Computed values

Compound; Symmetry; Method; Result
NH₄CdCl₃; Pnma, orthorhombic; r²SCAN+rVV10; "shortest N–H distance 1.02 Å; shortest H–Cl distance 2.26 Å; shortest Cd–Cl distance 2.54 Å"
Nd2Cu2Cd; Cmmm; r²SCAN; "Cu–Cu nearest-neighbor distance 2.52 Å; shortest Cu–Cd distance 2.94 Å; shortest Nd–Cu distance 3.00 Å"